Computed values

Crystal, Space group, Theory, Remark, Result
tetragonal thorium oxysulfide (ThOS), P4/nmm, r2SCAN with spin–orbit coupling, -, "σ/τ (undoped, 900 K) 0.00087 ×10¹⁸ per Ω m s"
chalcopyrite zinc germanium arsenide, -, HSE06 with spin–orbit coupling, -, σaa/τ at zero doping and T = 600 K 0.00021 ×10¹⁸ per Ω m s; σaa/τ at zero doping and T = 900 K 0.0098 ×10¹⁸ per Ω m s; intrinsic c-axis conductivity normalised by the relaxation time τ at 600 K 0.00022 ×10¹⁸ per Ω m s; intrinsic c-axis conductivity normalised by the relaxation time τ at 900 K 0.010 ×10¹⁸ per Ω m s
tetragonal AlHg₂CuSe₄, I4̄, r2SCAN with spin–orbit coupling, "The undoped crystal's own electrons and holes change the coefficient by 10 μV/K or more up to 10¹⁸ per cm³ at 300 K, up to 10¹⁹ at 600 K and up to 10²⁰ at 900 K, and the second set's often at heavier doping and lower temperature too. Those values, of which some even have their sign reversed, hang on the gap, and on giving electrons and holes the same relaxation time. r2SCAN usually makes a gap too narrow. HSE06 gives these bands a gap of 0.82 eV", "σ/τ (undoped, 300 K) 0.088 ×10¹⁸ per Ω m s; σ/τ (undoped, 600 K) 0.75 ×10¹⁸ per Ω m s; σ/τ (undoped, 900 K) 1.9 ×10¹⁸ per Ω m s"
orthorhombic tritin tetroxide (Sn₃O₄), Pbam, r2SCAN with spin–orbit coupling, "The undoped crystal's own electrons and holes change the coefficient by 10 μV/K or more up to 10¹⁸ per cm³ at 900 K, and the second set's often at heavier doping and lower temperature too. Those values hang on the gap, and on giving electrons and holes the same relaxation time. r2SCAN usually makes a gap too narrow. HSE06 gives these bands a gap of 1.77 eV", σaa/τ at zero doping and T = 600 K 1.1e-05 ×10¹⁸ per Ω m s; σaa/τ at zero doping and T = 900 K 0.0014 ×10¹⁸ per Ω m s; σbb/τ at zero doping and T = 600 K 1.9e-05 ×10¹⁸ per Ω m s; σbb/τ at zero doping and T = 900 K 0.0025 ×10¹⁸ per Ω m s; intrinsic c-axis conductivity normalised by the relaxation time τ at 600 K 5.2e-05 ×10¹⁸ per Ω m s; intrinsic c-axis conductivity normalised by the relaxation time τ at 900 K 0.0078 ×10¹⁸ per Ω m s
Ca2Pd2Ge, Fdd2, HSE06 with spin–orbit coupling, -, intrinsic c-axis conductivity normalised by the relaxation time τ at 300 K 15 ×10¹⁸ per Ω m s; intrinsic c-axis conductivity normalised by the relaxation time τ at 600 K 20 ×10¹⁸ per Ω m s; intrinsic c-axis conductivity normalised by the relaxation time τ at 900 K 27 ×10¹⁸ per Ω m s
AgCuZnSnSe4, I-4, r2SCAN with spin–orbit coupling, "The undoped crystal's own electrons and holes change the coefficient by 10 μV/K or more up to 10¹⁸ per cm³ at 300 K, up to 10¹⁹ at 600 K and up to 10²⁰ at 900 K, and the second set's often at heavier doping and lower temperature too. Those values, of which some even have their sign reversed, hang on the gap, and on giving electrons and holes the same relaxation time. r2SCAN usually makes a gap too narrow. HSE06 gives these bands a gap of 0.75 eV", σaa/τ at zero doping and T = 300 K 0.12 ×10¹⁸ per Ω m s; σaa/τ at zero doping and T = 600 K 0.76 ×10¹⁸ per Ω m s; σaa/τ at zero doping and T = 900 K 1.9 ×10¹⁸ per Ω m s; intrinsic c-axis conductivity normalised by the relaxation time τ at 300 K 0.14 ×10¹⁸ per Ω m s; intrinsic c-axis conductivity normalised by the relaxation time τ at 600 K 0.81 ×10¹⁸ per Ω m s; intrinsic c-axis conductivity normalised by the relaxation time τ at 900 K 1.9 ×10¹⁸ per Ω m s
α-yttrium fluorosulfide, -, r2SCAN with spin–orbit coupling, -, σaa/τ at zero doping and T = 900 K 0.00021 ×10¹⁸ per Ω m s; intrinsic c-axis conductivity normalised by the relaxation time τ at 900 K 5.9e-05 ×10¹⁸ per Ω m s
monoclinic Ta₃SBr₇, Cm, r2SCAN with spin–orbit coupling, "The undoped crystal's own electrons and holes change the coefficient by 10 μV/K or more up to 10¹⁸ per cm³ at 600 K and up to 10¹⁹ at 900 K, and the second set's often at heavier doping and lower temperature too. Those values, of which some even have their sign reversed, hang on the gap, and on giving electrons and holes the same relaxation time. r2SCAN usually makes a gap too narrow. HSE06 gives these bands a gap of 1.58 eV; The holes are so heavy that they may hop rather than move in bands, which the calculation assumes", "intrinsic conductivity normalised by the scattering time τ along the axis of highest σ at 600 K 0.0011 ×10¹⁸ per Ω m s; intrinsic conductivity normalised by the scattering time τ along the axis of highest σ at 900 K 0.034 ×10¹⁸ per Ω m s; undoped electrical conductivity normalised by relaxation time τ (second principal axis, 600 K) 0.00058 ×10¹⁸ per Ω m s; undoped electrical conductivity normalised by relaxation time τ (second principal axis, 900 K) 0.019 ×10¹⁸ per Ω m s; relaxation-time-normalized conductivity at 600 K (undoped, third-highest principal value) 0.00035 ×10¹⁸ per Ω m s; relaxation-time-normalized conductivity at 900 K (undoped, third-highest principal value) 0.011 ×10¹⁸ per Ω m s"